amorphous HfO2 with 6.7 OH per nm², reaction O-H* + HfCl4 → O-HfCl3* + HCl at a full inhibitor layer of CF3C2H4SH (bound by CF3C2H4SH + OH* → C3H4SF3* + H2O; 3.3 per nm²), less one molecule per cell,, 1.19 nm² cell, gas at 10 Pa / transition-state theory on rev-vdW-DF2//r2SCAN+rVV10 (remark: not checked against measurements; one patch of a glass that a learned potential made; with estimated vibrations) / Arrhenius activation energy at 250 °C, relative to the adsorbed state 0.79 eV / log10 of the rate constant from the adsorbed state in s⁻¹ at 250 °C 5.5 / log10(k$_{rev}$/s⁻¹) at 250 °C 11.3 / log10 of the reactive sticking coefficient at 250 °C -0.1